| compound | system | theory | remark | result |
|---|---|---|---|---|
| gaseous IrCl2Br⁺ | quartet, cation of: bromodichloroiridium | ωB97X-D3(BJ) | a ground state's spin is unsure | central atom–ligand distance d(Ir–Cl) 2.146 Å; Ir–Br distance 2.236 Å; angle subtended at Ir by Br and Cl 105 °; Cl–Ir–Cl valence angle 149 ° |
| gaseous [IrCl(PF3)2]2 | - | PBE0-D3(BJ) | - | Ir-Cl bond length (central atom to ligand) 2.388 Å; Ir-P bond length (central atom to ligand) 2.125 Å; IAO partial charge of the central Ir atom -0.08 e; Q_Bader of the central Ir 0.12 e; distance between the two central atoms 3.601 Å |
| formation of Ir(SiCl3)(CO)3 from IrCl(CO)3 and SiCl2 via gas-phase insertion | - | ωB97X-D3(BJ) | - | r(Ir–Cl) of the reacting bond in the first reactant 2.33 Å; first-reactant Mayer bond order for the Ir–Cl bond that undergoes reaction 0.75; q_Hirshfeld(Ir) in the first reactant 0.00 e |
| pre-reactive complex for gas-phase ligand exchange between IrCl3 and BH3 to form IrHCl2 and BH2Cl | triplet spin state | ωB97X-D3(BJ) | - | d(Ir–Cl) for the bond broken by the reaction 2.21 Å; Mayer bond index of the Ir-Cl bond that the reaction cleaves 1.06; d(B–H) for the bond broken by the reaction 1.45 Å; Mayer bond index of the B-H bond that the reaction cleaves 0.41; r(Ir–H) for the bond made in the reaction 1.69 Å; Mayer bond order of the new Ir–H bond made by the reaction 0.51 |
| gas-phase proton-transfer reaction IrCl(CO)3 + HCOOH → Ir(HCOO)(CO)3 + HCl | - | ωB97X-D3(BJ) | - | r(Ir–Cl) of the reacting bond in the first reactant 2.33 Å; first-reactant Mayer bond order for the Ir–Cl bond that undergoes reaction 0.75; q_Hirshfeld(Ir) in the first reactant 0.00 e; reacting H-O bond distance in reactant 2 0.97 Å; MBO(H–O) for the reacting bond in the second reactant 0.95 |
| activated complex in the gas-phase abstraction reaction of IrCl(CO)3 with atomic hydrogen that yields Ir(CO)3 and HCl | on the S = 1/2 spin surface | ωB97X-D3(BJ) | - | breaking Ir–Cl bond length 2.63 Å; MBO of the breaking Ir–Cl bond 0.33; forming H–Cl bond length 1.49 Å; H–Cl Mayer bond order (forming bond) 0.56 |
| transition state for formation of Ir(SiH3)Cl2 and HCl from IrCl3 and SiH4 by homogeneous vapor-phase silylation | step 2 of 2 along the triplet reaction coordinate | ωB97X-D3(BJ) | - | d(Ir–Cl) for the bond broken by the reaction 2.44 Å; Mayer bond index of the Ir-Cl bond that the reaction cleaves 0.65; d(H–Si) for the bond broken by the reaction 2.40 Å; Mayer bond index of the H-Si bond that the reaction cleaves 0.09; r(Ir–Si) for the bond made in the reaction 2.34 Å; Mayer bond order of the new Ir–Si bond made by the reaction 0.96 |
| the gas-phase ligand exchange Ir(MeCp)(chd) + AlCl3 → Ir(chd)Cl + Al(MeCp)Cl2 | chd: 1,3-cyclohexadiene | ωB97X-D3(BJ) | - | newly formed Ir–Cl bond distance in product 1 2.24 Å; Ir-Cl Mayer BO (bond formed, product 1) 0.96; partial atomic charge (Hirshfeld) on Ir in product 1 0.15 e; d(Al–C) of the new bond in the second product 2.19 Å; BO_Mayer(Al–C) of the new bond in product 2 2.15; Al Hirshfeld charge (product 2) 0.46 e |
| the reactant complex of the gas-phase ligand exchange IrCl(CO)3 + BH3 → IrH(CO)3 + BH2Cl | singlet | ωB97X-D3(BJ) | - | d(Ir–Cl) for the bond broken by the reaction 2.32 Å; Mayer bond index of the Ir-Cl bond that the reaction cleaves 0.79; d(B–H) for the bond broken by the reaction 1.20 Å; Mayer bond index of the B-H bond that the reaction cleaves 0.99; r(Ir–H) for the bond made in the reaction 2.75 Å; Mayer bond order of the new Ir–H bond made by the reaction 0.00 |
| the gas-phase protolysis IrCl(CO)3 + N2H4 → Ir(NH2NH)(CO)3 + HCl | - | ωB97X-D3(BJ) | - | r(Ir–Cl) of the reacting bond in the first reactant 2.33 Å; first-reactant Mayer bond order for the Ir–Cl bond that undergoes reaction 0.75; q_Hirshfeld(Ir) in the first reactant 0.00 e; reacting H-N bond distance in reactant 2 1.02 Å; MBO(H–N) for the reacting bond in the second reactant 0.99 |
| gaseous IrClBr⁺ | quintet, cation of: bromochloroiridium | ωB97X-D3(BJ) | a ground state's spin is unsure | Ir–Cl distance 2.164 Å; Ir–Br distance 2.286 Å; angle subtended at Ir by Br and Cl 170 ° |